First-principles data

the gas-phase ligand exchange Ir(MeCp)(cod) + Al(CH3)3 → Ir(CH3)(cod) + Al(MeCp)(CH3)2, cod: 1,5-cyclooctadiene; PBE0-D3(BJ)//ωB97X-D3(BJ) (remark: not checked against measurements); reaction enthalpy at 298 K: 171.8 kJ/mol
ytterbium-doped zinc blende GaN, 25 at.% on the cation sublattice, fully relaxed, single Ga₃₆Yb₁₂N₄₈ SQS; r²SCAN+rVV10 (remark: not checked against measurements); energy relative to the wurtzite phase: 69.3 meV per formula unit
Si₂H₆ adsorbate on a tetragonal MoSi₂(112) slab with Si termination and a pre-existing Mo adlayer of 19.4 atoms nm⁻², cell cross-section 1.24 nm^2; rev-vdW-DF2 (remark: this method missed its lab check on clean surfaces; the surface itself rearranges; the layer rearranges into a lower form than its reference; an adsorbed state may be short-lived; it may split as it lands); adsorption energy (negative if bound): -3.32 eV
a-Al₂O₃ (7.2 OH/nm²), reaction [C5H7O2]* + MoOCl4 → Cl* + [C5H7O2]MoOCl3* at a full inhibitor layer of acetylacetone (enol) (bound by Hacac + OH* → C5H7O2* + H2O; 3.6 per nm²), simulation cell cross-section 1.11 nm²; r²SCAN+rVV10 (remark: an unconfirmed saddle; one patch of a glass that a learned potential made; the slab has a lower form); reacting Mo-O distance at the transition state: 2.59 Å; reacting Cl-Al distance at the transition state: 2.78 Å; reacting Mo-Cl distance at the transition state: 2.40 Å; reacting O-Al distance at the transition state: 2.17 Å
nickel monosilicide (space group Pnma), point defect Cu_Ni; RPBE on r²SCAN geometries (remark: not checked against measurements); solution energy (against bulk Cu and bulk Ni): 1.31 eV
Si₂₇C₁₈O₄₅H₅₄ supercell representing low-k OSG (SiCOH) with 2 terminal methyls per 3 Si, reaction Si-O + H2O → Si-OH + H-O of one molecule with one Si-O bond, one site picked for a low TS, d(Si–O) = 1.63 Å, CN(attacked Si) = 4 O, CN(leaving O) = 2 Si, θ(Si–O–Si) = 126°, pre-reactive complex; r²SCAN+rVV10 (remark: the glass is a bond-switching model); distance from the attacked Si to the leaving O: 1.63 Å; distance from the attacked Si to the molecule's O: 4.30 Å; distance from the molecule's O to the transferred H: 0.97 Å; distance from the leaving O to the transferred H: 2.14 Å
Mo (space group Im-3m), free-standing 0.22 nm thick (110) film, 1 atomic layer; RPBE on rescaled r²SCAN geometries (remark: the relaxation wasn't fully converged; functionals differ widely on its moments); density of states at the Fermi level: 2.21 states/(eV atom)
SiH₃(NiPr₂) adsorbed on Cl-terminated Si(100)-(2×1) with one Cl per dimer atom, molecularly adsorbed at 0.85 per nm²; r²SCAN+rVV10 (remark: not checked against measurements); adsorption energy (negative if bound): -0.43 eV
Hf₀.₅Zr₀.₅O₂/SiO₂/Si(001), O atom (bonded to 1 Si at 1.60 Å and 1 Hf at 1.99 Å with an angle of 131°; 1.7 Å into the amorphous SiO2 from the SiO2/Hf0.5Zr0.5O2 interface nearest the channel's lower face) in a stack; r²SCAN ΔSCF on HSE06 geometries (remark: atoms' shifts narrowly missed their lab check; one small model of the interface); core-level O 1s binding-energy shift (relative to the mean line inside the amorphous SiO2 on the channel's upper face): -1.44 eV
the reaction CH3CH2CH2CH* → CH3CH2CH2C* + H* on Al/Sc-terminated Al3Sc(111); RPBE//rev-vdW-DF2 (remark: not checked against measurements); reaction energy (each species adsorbed separately): 0.61 eV
R3m InGaZnO₄ with 25% of the In atoms replaced by Zr (3.1×10²¹ cm⁻³), Ga/Zn layer-ordered crystal, periodic neutral dopants, pristine r2SCAN cell, no SOC; HSE06 on r²SCAN geometries (remark: this method missed its lab check); optical effective mass along c (undoped host with as many electrons in rigid bands): 1.05 m_e; optical effective mass perpendicular to c (undoped host with as many electrons in rigid bands): 0.532 m_e
Sc/Si-terminated ScSi(010) surface with a layer of adsorbed N(CH₃)₂ (lattice parameters c < a < b), cell cross-section 1.16 nm^2; rev-vdW-DF2 (remark: not checked against measurements; the program warned about an electronic state); mean formation energy per adsorbate (4.3 per nm², against CH4(g), NH3(g) and H2(g)): 0.77 eV; mean formation energy per adsorbate (6.0 per nm², against CH4(g), NH3(g) and H2(g)): 1.15 eV
gas-phase reaction Al(C2H5)Cl2 → AlHCl2 + C2H4; transition-state theory on ωB97M-V//PBE0-D3(BJ) with Lindemann falloff (remark: this method missed its lab check on main-group rates); log10 of the rate constant in s⁻¹ (300 °C, in 100 Pa of N2): -1.9
vacuum-separated Hf₀.₅Zr₀.₅O₂ (001) slab containing 6 cation planes and constructed from the antipolar orthorhombic structure (space group Pbca), orientation given for a 10.0 Å × 5.2 Å × 5.1 Å cell, alternating hafnium and zirconium planes, biaxial strain ε = -1.5%, bare surfaces; r²SCAN+rVV10 (remark: not checked against measurements); effective coordination number in cation layer 1 (counted from the surface, mean of both faces): 5.6; effective coordination number in cation layer 2 (counted from the surface, mean of both faces): 6.7; effective coordination number in cation layer 3 (counted from the surface, mean of both faces): 6.8
Ru(101̄5) bearing an acac adlayer, 1.69 nm² cell, acac: acetylacetonate; optB88-vdW//rev-vdW-DF2 (remark: not checked against measurements); mean formation energy per adsorbate (0.6 per nm², against CH4(g), H2O(g) and H2(g)): 2.74 eV; mean formation energy per adsorbate (1.2 per nm², against CH4(g), H2O(g) and H2(g)): 2.98 eV; mean formation energy per adsorbate (1.8 per nm², against CH4(g), H2O(g) and H2(g)): 3.03 eV; mean formation energy per adsorbate (2.4 per nm², against CH4(g), H2O(g) and H2(g)): 3.10 eV; mean formation energy per adsorbate (3.0 per nm², against CH4(g), H2O(g) and H2(g)): 3.47 eV; mean formation energy per adsorbate (4.1 per nm², against CH4(g), H2O(g) and H2(g)): 3.90 eV
β-Si₃N₄(0001) (NH₂: 6.0 nm⁻², NH: 6.0 nm⁻²), band of the C-C stretch of CH bonded to two C and Hf (mixed with the bend of CH bonded to two C and Hf; the 2nd highest in wavenumber of 3 such; 6 modes per cell) at the reacting site after the step N-H* + Hf(MeCp)2Me(OMe) → N-Hf(MeCp)2(OMe)* + CH4, supercell cross-section 1.5 nm²; r²SCAN+rVV10 (remark: such values missed their lab check in r2SCAN+rVV10; the product may have lower forms); harmonic wavenumber of the band's lowest mode: 1384 cm-1; harmonic wavenumber of the band's highest mode: 1434 cm-1